First-principles data

Calculations on hexagonal LiZn2 (#191) with DFT-PBE yield a calculated bandgap energy of 0.00 eV. Calculations on hcp Al (P63/mmc) with PET-MAD-S 1.6 (machine-learned potential) yield a Hill-averaged shear modulus GH of 30.12 GPa, a Young's modulus E in the Hill approximation of 80.92 GPa, a single-crystal elastic constant C11 of 148.2 GPa, a single-crystal elastic constant C12 of 75.09 GPa, a single-crystal elastic constant C13 of 43.35 GPa and a single-crystal elastic constant C33 of 155.7 GPa. Experimentally, Al (fcc, Fm-3m) has a shear modulus of 26 GPa and a Young's modulus of 70 GPa. Calculations on orthorhombic TaTi3Si4 (#47) (uniaxial strain ε = -3% along [100]) with DFT-PBEsol yield a cell volume per atom of 14.3 A^3/atom. Calculations on rock-salt lead selenide (uniaxial strain ε = -0.8% along [110]) with DFT-PBEsol yield a density of 8.383 g/cm³, a mean nearest-neighbor separation of 3.047 Å, a shortest Se nearest-neighbour distance of 3.047 Å, a maximum first-shell Se–neighbour separation r_max of 3.053 Å and a ⟨ε⊥⟩ of 0.261 %. Experimentally, unstrained PbSe (rock salt, Fm-3m) has a density of 8.26 g/cm³. Calculations on orthorhombic Ba3B2As4 (#19) with DFT-PBEsol yield a cell volume per atom of 30.2 A^3/atom. Calculations on tetragonal TlLi3H8N4 (#82) with HSE06@PBE yield a calculated bandgap energy of 2.70 eV. Calculations on nordenskiöldine (CaB2SnO6) (under an applied pressure of 4 GPa) with DFT-PBE yield an a-axis length of 4.878 Å, a lattice constant c of 16.00 Å, a density of 4.176 g/cm³, a mean nearest-neighbor separation of 1.548 Å, a shortest Ca nearest-neighbour distance of 2.357 Å and a maximum first-shell Ca–neighbour separation r_max of 2.357 Å. In the lab, CaB2SnO6 (nordenskiöldine, R-3) at ambient pressure shows a = 4.853 Å and a density of 4.189 g/cm³ (X-ray density from cell). Calculations on tetragonal Ca2CuFeO4 (#123) (biaxially strained by +3.6% in the (001) plane) with DFT-HSE06 yield a calculated bandgap energy of 0.00 eV. With DFT (LDA), we obtain for trigonal GeSi5 (#156) (uniaxial strain ε = -1% along [0001]) a calculated minimum direct band gap of 0.939 eV. With PBE+rVV10L, we obtain for a two-dimensional crystal of ScSbTe3 a CBM depth below vacuum of 4.38 eV. With DFT (LDA), we obtain for CdI2-type magnesium iodide (#164) (biaxially strained by -1.2% in the (0001) plane) a directional harmonic mean hole mass ⟨1/mh*⟩⁻¹ of 0.655 m_e. Calculations on cubic Mn6MgInC2 (#225) (FM) with MS2 yield a density of electronic states g(E) within roughly 0.2 eV on either side of the Fermi level of 0.518 states/eV per atom, a spin polarisation near the Fermi level of -27.28 % and a highest spin magnetic moment among all atomic sites of 3.153 μB.